Computed values

Within PBE+D3(BJ), ordered W₀.₅Mo₀.₅S₀.₇₅Se₁.₂₅ (P3m1) (at 8 GPa) is found to have a lattice constant a of 3.158 Å, a lattice constant c of 23.64 Å, a density of 8.545 g/cm³, a mean distance to the nearest neighbour of 2.442 Å, a shortest distance from W to its first shell of neighbours of 2.389 Å and a longest distance from W to its first shell of neighbours of 2.509 Å.
Within vdW-DF, SnSi3O8 (P2/m) (-0.75% uniaxial strain along [001]) is found to have a hole mass (harmonic mean over directions) of 1.387 m_e.
TlY₂CuS₄ (Cmcm) was studied in PET-MAD-S 1.6 (machine-learned potential) (remark: without LO-TO splitting), where its highest zone-center phonon frequency equals 328 cm⁻¹.
Within SevenNet-0 (machine-learned potential), Li6In5Sn (P3m1) (remark: without LO-TO splitting) is found to have a highest zone-center phonon frequency of 249 cm⁻¹.
Within SevenNet-0 (machine-learned potential), A15 V₃Pb (+1.6% uniaxial strain along [111]) is found to have an energy relative to the unstrained cell of 0.757 meV/atom and a uniaxial stress, positive in tension of 0.958 GPa.
Within BLYP, ordered Ge₀.₅Sn₀.₅AlO₃ (R3) (remark: doubtful: it includes the strain energy of another functional's geometry) is found to have a formation energy of -2.09 eV per atom.
Within PBE+U, EuGdBr₅ (C2/c) is found to have a net magnetic moment of 2.00 μB per atom.
Within DFT (PBEsol), HfTa₂C₃ (I4/mmm) (+0.8% uniaxial strain along [100]) is found to have a volume of 11.4 Å³ per atom.
Cu2ZnGeTe4 (I-4) (+0.8% biaxial strain in the (001) plane) was studied in DFT (PBEsol), where its volume equals 26.7 Å³ per atom.
Within DFT (PBE), a sheet of WSe2 (+3% biaxial strain in its plane) is found to have a mean distance to the nearest neighbour of 2.571 Å, a height between the outermost atoms of 3.290 Å, a shortest distance from Se to its first shell of neighbours of 2.571 Å and a longest distance from Se to its first shell of neighbours of 2.571 Å.
PbSnO₂ (P2₁/m) was studied in DFT (LDA), where its volume equals 18.2 Å³ per atom.
Within hybrid DFT (HSE06), ZrNF (F-43m) is found to have a calculated band gap of 4.65 eV.
Ti₂PdZn (P4/mmm) (-3% biaxial strain in the (001) plane) was studied in vdW-DF, where its density of states within about 0.2 eV of the Fermi level equals 1.171 states/eV per atom, its mean Fermi velocity equals 2.272 10⁵ m/s, its energy relative to the unstrained cell equals 6.211 meV/atom and its mean in-plane stress, positive in tension equals -2.028 GPa.
Ba₂FeTaO₆ (P4/mmm) (-1% biaxial strain in the (001) plane) was studied in rev-vdW-DF2+U (remark: not the ground state), where its largest spin moment on one atom equals 4.280 μB.
Within optB88-vdW, ordered Ta₀.₂₅Nb₀.₇₅S₂ (P6̄m2) is found to have a formation energy of -1.27 eV per atom.
MnPtPdNi (Pmmm) was studied in RPBE (remark: doubtful: it includes the strain energy of another functional's geometry), where its formation energy equals -0.21 eV per atom.
Within DFT (LDA), InAuPdBi (F4̄3m) is found to have a formation energy of 0.12 eV per atom.
Within PW91, PbGe₃Si₂N₈ (Pm) (-2.4% uniaxial strain along [010]) is found to have a calculated band gap of 1.17 eV.
t-ZrO₂ (-3% biaxial strain in the (100) plane) was studied in GW (G0W0@PBE), where its calculated band gap equals 5.31 eV. Measurements on unstrained ZrO2 (tetragonal, P42/nmc) find a band gap of 5.8 eV.
ordered Sc₀.₅Al₀.₅N (P4/mmm) (+1.6% biaxial strain in the (110) plane, other dimensions held) was studied in DFT (LDA), where its lowest optical phonon at the zone centre (negative if imaginary) equals 115.9 cm⁻¹.
Within DFT (PBEsol), ordered Ge₀.₇₅Si₀.₂₅ (P4̄m2) (+1% uniaxial strain along [001]) is found to have a calculated smallest direct gap of 0.568 eV.
ordered WS₀.₅Se₁.₅ (P3m1) was studied in GFN1-xTB (tight binding), where its calculated band gap equals 1.40 eV.
YCu3Te3 (R-3) was studied in DFT (PBE), where its calculated band gap equals 0.54 eV. In experiments on YCu3Te3 (trigonal, P-3), the band gap is 0.72 eV (thermal gap from conductivity).
ScSi₂TaO₈ (I4̄m2) (+1.5% biaxial strain in the (110) plane, other dimensions held) was studied in MACE-MPA-0 (machine-learned potential), where its energy relative to the unstrained cell equals 7.371 meV/atom and its mean in-plane stress, positive in tension equals 7.090 GPa.